DFT results

r2SCAN meta-GGA gives FrRu(SO4)2 (C2/m) a distance to the next valence band of its spin of 0.30 eV.

r2SCAN meta-GGA gives Mn2Ru(CN)6 (P-31m) a distance to the next valence band of its spin of 0.00 eV.

r²SCAN+rVV10 predicts that CmH2I (R-3m) has a distance to the next valence band of its spin of 0.73 eV.

r²SCAN+rVV10 gives CsTmCoS3 (Cmcm) a distance to the next valence band of its spin of 0.14 eV.

r2SCAN meta-GGA predicts that Na3Mg2NpSe6 (C2/m) has a distance to the next valence band of its spin of 0.01 eV.

r²SCAN+U+rVV10 gives the manganese platinum bromide Mn2PtBr8 (C2/m) a distance to the next valence band of its spin of 0.00 eV.

r2SCAN meta-GGA gives the rubidium yttrium plutonium oxide Rb2YPuO4 (P2/m) a distance to the next valence band of its spin of 0.02 eV.

r2SCAN meta-GGA gives La3TcO6(BO3) (P6_3) a distance to the next valence band of its spin of 0.00 eV.

r²SCAN+rVV10 predicts that Tl2AgBr3Cl (Amm2) has a distance to the next valence band of its spin of 0.25 eV.

r2SCAN meta-GGA predicts that the yttrium gold oxide YAu2O4 (C2/c) has a distance to the next valence band of its spin of 0.00 eV.

r²SCAN+U+rVV10 gives (NH4)2VO(P2O7) (P4bm) a distance to the next valence band of its spin of 1.68 eV.

r2SCAN meta-GGA gives Sr2FeCrAsO3 (P4/nmm) a distance to the next valence band of its spin of 0.70 eV.

r²SCAN+U gives KCrF3 (potassium chromium trifluoride) (P4/mmm) a distance to the next valence band of its spin of 1.25 eV.

r²SCAN+rVV10 predicts that Cs2TcBr2Cl4 (C2/m) has a distance to the next valence band of its spin of 0.00 eV.

r²SCAN+rVV10 predicts that RbOsH2Br8 (P-1) has a distance to the next valence band of its spin of 0.01 eV.

r²SCAN+rVV10 gives the rubidium scandium neptunium selenide Rb2ScNpSe4 (P2/m) a distance to the next valence band of its spin of 0.35 eV.

r²SCAN+U gives Li3MnTeO6 (C2) a distance to the next valence band of its spin of 0.89 eV.

r²SCAN+rVV10 predicts that C6H8MnN10O2 (Aea2) has a distance to the next valence band of its spin of 0.14 eV.

r2SCAN meta-GGA predicts that the lanthanum chromium selenide LaCrSe3 (Pnma) has a distance to the next valence band of its spin of 0.08 eV.

r2SCAN meta-GGA predicts that CuAlCr4S8 (F-43m) has a distance to the next valence band of its spin of 0.00 eV.

r2SCAN meta-GGA predicts that K2EuSi4O10F (P2_1/m) has a distance to the next valence band of its spin of 0.00 eV and a distance to the valence top of the other spin of 0.91 eV.

r²SCAN+U predicts that the manganese vanadium oxide Mn7V5O16 (P2_1/c) has a distance to the next valence band of its spin of 0.00 eV.

r²SCAN+rVV10 predicts that the thallium indium plutonium chloride Tl2InPuCl8 (P2/m) has a distance to the next valence band of its spin of 0.07 eV and a distance to the valence top of the other spin of 1.31 eV.

r2SCAN meta-GGA predicts that GdYScSbO7 (Imma) has a distance to the next valence band of its spin of 0.25 eV.